Calculated properties

We ran MACE-MPA-0 (machine-learned potential) on cubic AgPdP in F-43m and found that its formation energy per atom is -0.05 eV/atom. When In7As2Sb5 in R3m is calculated with optB86b-vdW (remark: doubtful: it includes the strain energy of another functional's geometry), the formation energy per atom is -0.07 eV/atom. We ran LDA on monoclinic Nb3S3SeTe2 in Cm (remark: doubtful: it includes the strain energy of another functional's geometry) and found that its formation energy per atom is -0.93 eV/atom. When trigonal ScSiTe3 in P-31m is calculated with rev-vdW-DF2, the formation energy per atom is -0.67 eV/atom. When rhombohedral NiPt3Au4 in R-3m is calculated with LDA (remark: doubtful: it includes the strain energy of another functional's geometry), the formation energy per atom is 0.10 eV/atom. We ran HSE06 on rhombohedral MgSnF6 in R-3 and found that its formation energy per atom is -2.63 eV/atom. We ran MACE-MPA-0+D3(BJ) (machine-learned potential) on rhombohedral Cd4BeTe5 in R3m and found that its formation energy per atom is -0.28 eV/atom. When tetragonal LiIn4F5 in I4/m is calculated with SCAN+rVV10 (remark: doubtful: it includes the strain energy of another functional's geometry), the formation energy per atom is -2.11 eV/atom. We ran HSE06 on hexagonal SrLiSb in P-6m2 and found that its formation energy per atom is -0.99 eV/atom. We ran r2SCAN on ScCuIn in P63/mmc and found that its formation energy per atom is -0.40 eV/atom. We ran BEEF-vdW on monoclinic Hg4Se3Te in Cm and found that its formation energy per atom is -0.06 eV/atom. When monoclinic GaAl3N3Sb in Cm is calculated with PET-MAD-S 1.6 (machine-learned potential), the formation energy per atom is -0.62 eV/atom. When tetragonal CoRhPt4Al6 in I4/mmm is calculated with r2SCAN, the formation energy per atom is -0.93 eV/atom. When tetragonal BaPb3Sb2O in I4mm is calculated with LDA, the formation energy per atom is -0.68 eV/atom. We ran r2SCAN+rVV10 on CuSnSb in Pmn21 and found that its formation energy per atom is 0.07 eV/atom. When hexagonal Hf5TiS6 in P-62m is calculated with mBEEF, the formation energy per atom is -1.53 eV/atom. When monoclinic K2SnMg2Te4 in C2/m is calculated with MS1, the formation energy per atom is -0.87 eV/atom. We ran HSE06 on GeSiO4 in Cmmm (remark: doubtful: it includes the strain energy of another functional's geometry) and found that its formation energy per atom is -2.25 eV/atom. We ran SevenNet-0 (machine-learned potential) on rhombohedral Hf3ZrNi2Ga6 in R3m and found that its formation energy per atom is -0.53 eV/atom. When orthorhombic CsRbLi2Br4 in Amm2 is calculated with HSE06, the formation energy per atom is -1.84 eV/atom. When rhombohedral ZrTiAs2 in R-3m is calculated with HSE06 (remark: doubtful: it includes the strain energy of another functional's geometry), the formation energy per atom is -1.09 eV/atom. We ran PET-OMAD-S (machine-learned potential) on rhombohedral B4PAsSb2 in R3m and found that its formation energy per atom is 0.17 eV/atom. We ran PBEsol on SrCaAuAg in F-43m and found that its formation energy per atom is -0.47 eV/atom. We ran HSE06 on Zr3Hf2NbN6 in P3m1 (remark: doubtful: it includes the strain energy of another functional's geometry) and found that its formation energy per atom is -1.69 eV/atom.